First-principles data

[r2SCAN+SOC] IrAgCu6 (P4/mmm), neutral Cu-on-Ir antisite, 32-atom cell, from the pure elements: ΔE_f = -0.53 eV
[PBEsol] Ti3Fe2Al (P4/mmm), neutral Fe-on-Ti antisite (13-fold site), 24-atom cell, from the pure elements: ΔE_f = 0.72 eV
[HISS] AgCu5 (Cmmm), (010) surface, 10.9 Å film (remark: doubtful: it includes the strain energy of another functional's geometry): surface energy γ = 1.41 J m⁻²
[r²SCAN] AgCu4Sn (F-43m, no. 216): a-axis length = 6.978 Å
[r²SCAN] Be4SbAsN6 (Cm, no. 8): mean separation ⟨d⟩ between antimony and its 4 closest neighbors = 1.988 Å, mean separation ⟨d⟩ between arsenic and its 4 closest neighbors = 1.816 Å
[r²SCAN] Mg2OS (Pmmn, no. 59), neutral Mg self-interstitial (Mg_i), 32-atom cell, from the pure elements: ΔE_f = 6.19 eV
[HSE06] Ra2CdBi2 (C2/c, no. 15), Zn-for-Cd substitution (Zn_Cd), 1 in 6 (remark: doubtful: it includes the strain energy of another functional's geometry): substitution energy = 0.07 eV
[HSE06] La2Sn2O7 (lanthanum stannate) (Fd-3m, no. 227), Cu-for-Sn substitution (Cu_Sn), 1 in 8: theoretical largest gap near E_F = 2.279 eV, theoretical HOMO-LUMO gap = 1.284 eV, total spin moment m_s of the cell = 1 μ_B, highest spin moment of any atom = 0.528 μ_B; vs experimental value: undoped La2Sn2O7 (pyrochlore, Fd-3m): band gap 4.3 eV
[PBEsol] fluorite-type cobalt disilicide, Cd-for-Co substitution (Cd_Co), 1 in 16: electronic DOS in a window of about ±0.4 eV centered on the Fermi energy = 0.329 states/eV per atom
[r²SCAN] Cu3AsS4 (I-42m), Sn substituting for S, 1 in 16: substitution energy = 1.47 eV
[r²SCAN] LaIrAl2 (Cmcm, no. 63), (0 0 1) slab, 14.6 Å film: surface energy γ = 1.39 J m⁻²
[HSEsol] NbNi2Al (P63/mmc, no. 194), Ga-for-Al substitution (Ga_Al), 1 in 8: electronic DOS in a window of about ±0.4 eV centered on the Fermi energy = 0.379 states/eV per atom
[WC] Y3Au2Ag3 (P-62m, no. 189), (10-10) slab, 12.8 Å film (remark: doubtful: it includes the strain energy of another functional's geometry): surface energy γ = 1.66 J m⁻²
[vdW-DF2] SnGeSSe3 (Cm, no. 8), nanosheet, 1 layer (remark: doubtful: it includes the strain energy of another functional's geometry): ΔE_f = 0.01 eV per atom
[PBEsol] SrRuAgP (P4/nmm, no. 129), neutral Sr vacancy (V_Sr), 32-atom cell: electronic DOS in a window of about ±0.4 eV centered on the Fermi energy = 0.397 states/eV per atom
[PET-OMat-S (machine-learned potential)] Nb2Co7 (C2/m, no. 12), (0 0 1) slab, 11.7 Å film (remark: doubtful): surface energy γ = 2.45 J m⁻²